r²SCAN+rVV10 predicts that bis(cyclopentadienyl)dimethylhafnium adsorbed on a full inhibitor layer of (dimethylamino)trimethylsilane (bound by SiMe3(NMe2) + H* → SiC3H9* + C2H7N; 2.5 per nm²) on amorphous HfO2 with 6.7 OH per nm² (1.19 nm² cell) (remark: not checked against measurements; one patch of a glass that a learned potential made) has a molecular adsorption energy (negative if bound) of -0.76 eV.
rev-vdW-DF2//r²SCAN+rVV10 predicts that trihydrido(trimethylamine)aluminium adsorbed on non-crystalline Si3N4 with 4.3 surface NH2 and 4.3 surface NH per square nanometer (slab cell with a surface area of 1.16 nm²) (remark: not checked against measurements; one patch of a glass that a learned potential made; the slab has a lower form) has a molecular adsorption energy (negative if bound) of -1.00 eV.
optB88-vdW//r²SCAN+rVV10 gives tetrakis(dimethylamido)titanium adsorbed on a full inhibitor layer of butanethiol (bound by BuSH + OH* → C4H9S* + H2O; 2.7 per nm²) on amorphous TiO2 with 4.1 OH per nm² (1.46 nm² cell) (remark: not checked against measurements; one patch of a glass that a learned potential made) a molecular adsorption energy (negative if bound) of -1.71 eV.
r²SCAN+rVV10 predicts that bis(cyclopentadienyl)cobalt adsorbed on a full inhibitor layer of (dimethylamino)trimethylsilane (bound by SiMe3(NMe2) → SiC5H14N* + ½ H2; 2.0 per nm²) on bare Co(0001) (1.47 nm² cell) (remark: not checked against measurements) has a molecular adsorption energy (negative if bound) of -0.71 eV.
ωB97M-V//r²SCAN+rVV10 gives tricarbonyl(trimethylenemethane)ruthenium adsorbed on a full inhibitor layer of 1,3-dimethylimidazol-2-ylidene (bound by IMe + H* → C5H9N2*; 0.7 per nm²) on amorphous SiO2 with 4.1 OH per nm² (1.45 nm² cell) (remark: not checked against measurements; one patch of a glass that a learned potential made; the slab has a lower form) a molecular adsorption energy (negative if bound) of -0.75 eV.
rev-vdW-DF2//r²SCAN+rVV10 predicts that (tert-butylimido)tris(dimethylamido)tantalum adsorbed on bare Mo(110) slab (slab cell with a surface area of 1.12 nm²) (remark: this method missed its lab check on desorption) has a molecular adsorption energy (negative if bound) of -3.64 eV.
optB88-vdW//r²SCAN+rVV10 predicts that tetrakis(dimethylamido)hafnium adsorbed on a full inhibitor layer of (dimethylamino)trimethylsilane (bound by SiMe3(NMe2) + H* → SiC3H9* + C2H7N; 2.7 per nm²), less one molecule per cell, on amorphous Al2O3 with 7.2 OH per nm² (1.11 nm² cell) (remark: not checked against measurements; one patch of a glass that a learned potential made; the slab has a lower form) has a molecular adsorption energy (negative if bound) of -1.38 eV.
HSE06-D3(BJ)//r²SCAN+rVV10 gives HfCl4 adsorbed on amorphous InGaZnO4 surface bearing 6.9 OH groups per nm² (slab cell with a surface area of 1.16 nm²) (remark: not checked against measurements; includes a rearrangement of the surface; one patch of a glass that a learned potential made; the adsorbed molecule has a nearly broken bond; the slab has a lower form) a molecular adsorption energy (negative if bound) of -3.43 eV.
RPBE//r²SCAN+rVV10 predicts that (tert-butylimido)tris(dimethylamido)tantalum adsorbed on bare Ru(0001) slab (slab cell with a surface area of 1.01 nm²) (remark: not checked against measurements; crowded by its periodic images) has a molecular adsorption energy (negative if bound) of 0.76 eV.
rev-vdW-DF2//r²SCAN+rVV10 gives HfCl4 adsorbed on a full inhibitor layer of acetylacetone (enol) (bound by Hacac + OH* → C5H7O2* + H2O; 3.1 per nm²), less one molecule per cell, on amorphous Ta2O5 with 4.7 OH per nm² (1.27 nm² cell) (remark: not checked against measurements; one patch of a glass that a learned potential made; the slab has a lower form) a molecular adsorption energy (negative if bound) of -2.24 eV.
optB88-vdW//r²SCAN+rVV10 predicts that MoOCl4 adsorbed on a full inhibitor layer of ethanol (bound by EtOH → C2H5O* + ½ H2; 6.7 per nm²), less one molecule per cell, on bare W(110) slab (slab cell with a surface area of 1.48 nm²) (remark: not checked against measurements; the inhibitors move aside, over an unknown barrier; the reference layer relaxed to a lower form) has a molecular adsorption energy (negative if bound) of -3.53 eV.
r²SCAN+rVV10 gives MoCl5 adsorbed on model ruthenium native oxide, disordered RuO2 on Ru(0001), OH density 3.8 per nm² (slab cell with a surface area of 1.57 nm²) (remark: not checked against measurements; includes a change of the surface's moments; includes a rearrangement of the surface; one patch of a glass that a learned potential made) a molecular adsorption energy (negative if bound) of -2.69 eV.
rev-vdW-DF2//r²SCAN+rVV10 gives tricarbonyl(trimethylenemethane)ruthenium adsorbed on a full inhibitor layer of CF3COOH (bound by CF3COOH → C2O2F3* + ½ H2; 6.1 per nm²), less one molecule per cell, on bare Cu(111) slab (slab cell with a surface area of 1.48 nm²) (remark: not checked against measurements) a molecular adsorption energy (negative if bound) of -0.53 eV.
r²SCAN+rVV10 gives MoCl5 adsorbed on a full inhibitor layer of aniline (bound by aniline → C6H6N* + ½ H2; 4.3 per nm²) on bare NiAl(110) (0.92 nm² cell) (remark: not checked against measurements; the adsorbed precursor is ionized, so this holds only at about one per cell) a molecular adsorption energy (negative if bound) of -1.05 eV.
RPBE//r²SCAN+rVV10 predicts that Mo(CO)6 adsorbed on bare cubic TaN(100), distorted (slab cell with a surface area of 1.54 nm²) (remark: not checked against measurements; a structure isn't fully relaxed; its electronic state is in doubt; the ideal slab's distortion is peculiar to this cell) has a molecular adsorption energy (negative if bound) of -0.27 eV.
HSE06-D3(BJ)//r²SCAN+rVV10 gives HfCl4 adsorbed on a full inhibitor layer of (dimethylamino)trimethylsilane (bound by SiMe3(NMe2) + H* → SiC3H9* + C2H7N; 2.7 per nm²) on amorphous MoO3 with an OH density of 4.1 nm⁻², as a model of native Mo oxide (slab cell with a surface area of 1.46 nm²) (remark: not checked against measurements; one patch of a glass that a learned potential made) a molecular adsorption energy (negative if bound) of -0.94 eV.